Simulation summary

1. ZrPtS₂Se₂ (space group P3m1): PBE+D3(BJ) volume 21.9 Å³ per atom
2. In₃GaP₄ (space group Pmm2), using the In₃GaAs₄ cell parameters: MACE-MPA-0 (machine-learned potential) bulk modulus 40 GPa
3. W4S3Se5 (space group P3m1), P3m1 order with 10% unlike pairs: LDA (remark: doubtful: it includes the strain energy of another functional's geometry) formation energy -0.76 eV per atom
4. GeMg2Se3 (space group P-3m1): HSE06 calculated band gap 1.50 eV
5. MgZnSn₂O₆ (space group R3): HSE06 calculated smallest direct gap 3.642 eV
6. Zr2TaC3 (space group P-3m1): PBE formation energy -0.86 eV per atom
7. MnRhGe (space group P-62m), -1% uniaxial strain parallel to [1-100]: PBEsol lattice constant a 6.433 Å, lattice constant c 3.575 Å, density 8.909 g/cm³, mean distance to the nearest neighbour 2.498 Å, shortest distance from Rh to its first shell of neighbours 2.426 Å, longest distance from Rh to its first shell of neighbours 2.445 Å; vs expt.: unstrained MnRhGe (C22 type, P-62m): a = 6.55, c = 3.56 Å
8. HgCu₄S₃Se₂ (space group Cm): PBEsol formation energy -0.14 eV per atom
9. Fe₆ZnSi (space group P2/m), +0.8% uniaxial strain parallel to [100]: PBE density of states within about 0.2 eV of the Fermi level 0.630 states/eV per atom, spin polarisation near the Fermi level -5.05 %, largest spin moment on one atom 2.492 μB, energy relative to the unstrained cell 0.585 meV/atom, uniaxial stress, positive in tension 2.131 GPa
10. HfO₂ (space group Pa-3): PET-OMat-S (machine-learned potential) lowest optical phonon at the zone centre (negative if imaginary) -110.8 cm⁻¹
11. Ge₅Si₉ (space group R3m), ε_biax = +1% in the (10-10) plane: PBEsol lattice constant c 67.42 Å, density 3.441 g/cm³, mean distance to the nearest neighbour 2.383 Å, shortest distance from Ge to its first shell of neighbours 2.394 Å, longest distance from Ge to its first shell of neighbours 2.468 Å, strain normal to the (10-10) plane -0.500 %
12. RuCoNiSi6 (space group Imm2): MACE-MPA-0 (machine-learned potential) volume 13.9 Å³ per atom